Calculated properties

free-standing (100) slab of antipolar orthorhombic (Pbca) ZrO₂ with 6 cation layers, Miller indices referred to a 10.1 × 5.3 × 5.1 Å cell, 3 H₂O adsorbed per 27 Å² surface cell on each side by HSE06 on r²SCAN+rVV10 geometries (remark: not checked against measurements; some molecules are loosely bound and turn easily; sensitive to the arrangement of H) -> unsigned vacuum potential jump ΔV_vac between opposite faces 0.01 eV, IE shift vs. bare film (from bulk Ev, avg. of both faces) -1.23 eV
freestanding (110)-oriented tetragonal Hf₀.₅Zr₀.₅O₂ (P42/nmc) thin film with a thickness of 8 cation layers, indices defined for lattice constants 3.6, 3.6, 5.2 Å, hafnium and zirconium occupying alternate planes, double-sided adsorption with 2 H₂O per side in a 26 Å² cell by r²SCAN+rVV10 (remark: not checked against measurements; it may have no barrier to the lower form; sensitive to the arrangement of H; only metastable) -> unsigned vacuum potential jump ΔV_vac between opposite faces 0.00 eV, IE shift vs. bare film (from bulk Ev, avg. of both faces) -1.96 eV
a free-standing (-101) film of 8 cation layers cut from monoclinic (P21/c) HfO2, with 1 × (O replaced by NH) on each face per 35 Å² cell by HSE06 on r²SCAN+rVV10 geometries (remark: not checked against measurements; sensitive to the arrangement of H) -> unsigned vacuum potential jump ΔV_vac between opposite faces 0.01 eV, IE shift vs. bare film (from bulk Ev, avg. of both faces) -0.65 eV
substrate-free brookite-type TiO₂ film ((100) orientation, 6 cation layers), Miller indices referred to a 9.2 × 5.4 × 5.1 Å cell, 4 H₂O adsorbed per 28 Å² surface cell on each side by PBEsol on r²SCAN+rVV10 geometries (remark: not checked against measurements; some molecules are loosely bound and turn easily; sensitive to the arrangement of H) -> unsigned vacuum potential jump ΔV_vac between opposite faces 0.01 eV